[r2SCAN with spin–orbit coupling] Y3(BO3)S3 (P-1): valence-band spin splitting = 0.00 meV, coefficient α of the SOC-induced valence-band spin splitting = 0.00 eV Å, spin splitting of the conduction band = 0.00 meV, spin-splitting coefficient αCB = 0.00 eV Å